| Formula | Space group | System | Theory | Remark | Result |
|---|---|---|---|---|---|
| cubic PtSnS | P2₁3 | - | DFT-PBE | - | volume 20 Å³ per atom |
| Mg3P2 | Ia-3 | As substituting for P (site 1 of 2), 1 in 16 | revTPSS | doubtful: it includes the strain energy of another functional's geometry | substitution energy 0.1 eV |
| rhombohedral Hf₄WC₅ | R-3m | Zr on the Hf site (site 1 of 2), sublattice concentration 1/12 | DFT-r2SCAN | doubtful: it includes the strain energy of another functional's geometry | substitution energy 0.1 eV |
| rhombohedral LaGaO3 | R-3c | (11-20) surface, 8.3 Å film | DFT-PBEsol | - | electron affinity 3.5 eV |
| cubic RbBr | Pm-3m | (110) surface plane, t_film = 22.4 Å | DFT-PBEsol | doubtful: it includes the strain energy of another functional's geometry | surface energy 0.2 J/m² |
| orthorhombic WHfO₄ | Pmmm | (010) surface plane, t_film = 10.3 Å | optB86b-vdW | - | density of states within about 0.2 eV of the Fermi level 0.357 states/eV per atom |
| trigonal Sn₃S₂Se₄ | P3m1 | Cl on the S site (site 2 of 2), x_Cl = 25% | PBE+D3(BJ) | doubtful | net spin moment of the cell 0.278 μB; largest spin moment on one atom 0.078 μB |
| In₅GaTe₂Se₄ | - | isolated sheet | DFT (LDA) | - | hole mass (harmonic mean over directions) 0.230 m_e |